Simulation summary

With DFT-r2SCAN, we obtain for SrVF₆ (R-3m) (remark: doubtful: it includes the strain energy of another functional's geometry) a formation energy from the elements of -3.60 eV atom⁻¹. With MACE-MPA-0 (machine-learned potential), we obtain for Ca₃In₃Si₂TaO₁₄ (P321) a formation energy from the elements of -2.67 eV atom⁻¹.